Simulation summary

With r²SCAN, we obtain for Ir₅Sn₄Po₂ (P3̄m1, trigonal) a density ρ of 12.85 g/cc, an energy above the lowest-energy combination of other phases of 45 meV atom⁻¹, an energy of cohesion of 4.97 eV per atom and a density of states at the Fermi level of 0.46 per eV per atom.
With r²SCAN, we obtain for Ti₈Ta₄Sn₅C₈ (P6̄m2, hexagonal) a density ρ of 8.51 g/cc, an energy above the lowest-energy combination of other phases of -9 meV atom⁻¹, an energy of cohesion of 6.64 eV per atom and a density of states at the Fermi level of 0.37 per eV per atom.
With r²SCAN, we obtain for CaSiF₆ (R3̄, rhombohedral) a density ρ of 2.80 g/cc, an energy above the lowest-energy combination of other phases of -65 meV atom⁻¹ and an energy of cohesion of 5.27 eV per atom. Measurements on CaSiF6 (phase not stated) find a density of 2.66 g/cm³ (291 K).
Calculations on CuIr₁₈O₄₀ (Pmm2, orthorhombic) with r²SCAN yield a density ρ of 10.90 g/cc, an energy above the lowest-energy combination of other phases of 39 meV atom⁻¹, an energy of cohesion of 5.03 eV per atom and a density of states at the Fermi level of 0.42 per eV per atom.
Calculations on CuTi15O32 (C2/m) with r²SCANh yield a density ρ of 4.35 g/cc and an energy above the lowest-energy combination of other phases of 57 meV atom⁻¹.
Calculations on TiAs₂ (I4/mcm, tetragonal) with r²SCAN yield a density ρ of 6.41 g/cc, an energy above the lowest-energy combination of other phases of 53 meV atom⁻¹, an energy of cohesion of 4.13 eV per atom and a density of states at the Fermi level of 0.17 per eV per atom.
With r²SCAN+rVV10, we obtain for monoclinic BaBiO3 (C2/m) a density ρ of 7.99 g/cc, an energy above the lowest-energy combination of other phases of -23 meV atom⁻¹ and an energy of cohesion of 4.74 eV per atom. Experiment gives BaBiO3 (orthorhombic) a density of 7.88 g/cm³.
With r²SCAN, we obtain for Rb₂PaTaO₆ (Fm3̄m, cubic) a density ρ of 7.57 g/cc, an energy above the lowest-energy combination of other phases of 6 meV atom⁻¹ and an energy of cohesion of 6.39 eV per atom.
With r²SCAN, we obtain for K₂Sc₁₂Ge₃P₂S₁₀ (C2/m, monoclinic) a density ρ of 3.25 g/cc, an energy of cohesion of 5.19 eV per atom and a density of states at the Fermi level of 0.109 per eV per atom.
With r²SCAN+rVV10, we obtain for GdCuMg₇Hg₂₃Te₃₂ (Cm, monoclinic) a density ρ of 6.87 g/cc, an energy above the lowest-energy combination of other phases of 32 meV atom⁻¹ and an energy of cohesion of 2.22 eV per atom.
With r²SCAN, we obtain for BaMg₃Al₂Ge₂O₁₀Cl₂ (C2, monoclinic) a density ρ of 3.96 g/cc, an energy above the lowest-energy combination of other phases of 26 meV atom⁻¹ and an energy of cohesion of 5.39 eV per atom.
With r²SCAN+rVV10, we obtain for CuMg₃AlTe₅ (P1, triclinic) a density ρ of 4.33 g/cc, an energy above the lowest-energy combination of other phases of 25 meV atom⁻¹ and an energy of cohesion of 3.34 eV per atom.
Calculations on Ba₂Pt₉Si₅Sb (C2, monoclinic) with PBEsol yield a density ρ of 11.23 g/cc, an energy above the lowest-energy combination of other phases of 82 meV atom⁻¹ and a density of states at the Fermi level of 0.23 per eV per atom.
With r²SCAN+D4, we obtain for SiS₂ (P2₁/c, monoclinic) a density ρ of 2.15 g/cc and an energy above the lowest-energy combination of other phases of 5 meV atom⁻¹. In experiments on SiS2 (Ibam), the density is 2020 kg/m³ (298 K).
With r²SCAN, we obtain for LaCoO₃ (R3̄c, rhombohedral) (NSP calculation) a density ρ of 7.41 g/cc. In the lab, LaCoO3 (R-3c) shows a density of 7280 kg/m³ (298 K, from lattice constants).
Calculations on Sc16Pt7Ge8 (Pm) with r²SCAN yield a density ρ of 7.29 g/cc, an energy above the lowest-energy combination of other phases of 39 meV atom⁻¹, an energy of cohesion of 5.44 eV per atom and a density of states at the Fermi level of 0.30 per eV per atom.